Calculations on the Cl-transfer step from adsorbed CH3Cl to the Mo(111) surface, CH3Cl* → CH3* + Cl* with optB88-vdW//rev-vdW-DF2 (remark: the same calculation in rev-vdW-DF2 missed its lab check) yield an activation barrier from the adsorbed reactant of 0.31 eV and an energy of the transition state relative to the gas-phase reactant of -0.33 eV.
Calculations on V-doped monoclinic ZrO2 (P21/c) with 12.5% of cation sites doped and charge-compensating cation vacancies on 3.12% of cation sites (0 GPa, Zr27V4O64 quasirandom supercell, single configuration) with DFT-LDA (remark: not checked against measurements) yield a mean optical permittivity of 5.58.
Calculations on the gas-phase dissociative electron attachment e⁻ + EtNH2 → CH3CHNH2⁻ + H (parent molecule: ethylamine) with ωB97M-V//ωB97X-D3(BJ) (remark: not checked against measurements) yield a thermochemical threshold energy at 0 K of 4.34 eV.
With r2SCAN+rVV10, we obtain for polar orthorhombic (space group No. 29) HfO2 co-substituted with La (6.25% of cation sites) and Y (6.25% of cation sites) plus compensating O-site vacancies (3.12% of O sites) (0 GPa, Hf28La2Y2O62 quasirandom supercell, single configuration) a mean static permittivity (at fixed strain) of 23.1, a static permittivity along the long axis a (at fixed strain) of 19.8, a static permittivity along b (at fixed strain) of 23.1 and a static permittivity along the polar axis c (at fixed strain) of 26.5.
With RPBE//r2SCAN+rVV10, we obtain for the etch step HCl(g) → Cl (on 1 Ir) + H (on 1 Ir) (HCl breaking its H-Cl bond) on pristine Ir(111) surface (surface area of 1.02 nm² per cell) (remark: not checked against measurements) an adsorption energy before reaction (negative if bound) of 0.27 eV and a reaction energy (from the separated reactants to the product) of -0.42 eV.
Calculations on randomly distributed substitutional H on N sites in tetragonal dimolybdenum nitride (Mo2N) (#141) (concentration 19% on the nitrogen sublattice, 6.2 per 100 sites overall) with DFT (PBEsol) (remark: the perfect host distorts too; even the perfect host changes shape in PBEsol, so it may not keep this structure) yield a shortest distance from H to the nearest H of 2.79 Å, a shortest distance from H to the nearest N of 2.86 Å, a shortest distance from H to the nearest Mo of 1.95 Å, a shortest distance from N to the nearest N of 2.75 Å, a shortest distance from N to the nearest Mo of 2.05 Å and a shortest distance from Mo to the nearest Mo of 2.66 Å.
With rev-vdW-DF2, we obtain for Ru(tmm)(CO)3 adsorbed on Ru(0001) precovered with 3.1 tmm per nm² (1.59 nm² cell, tmm: trimethylenemethane) (remark: a rough estimate, and no saddle; the path's top lies elsewhere) an energy to press the molecule through the layer, relative to the gas of 0.89 eV.
With RPBE//rev-vdW-DF2, we obtain for the reaction AlH(Cp)* → AlH* + (Cp)* on Al-terminated Al3Ti(110) (remark: this method puts whole depositions too far uphill) a reaction energy (each species adsorbed separately) of 0.40 eV.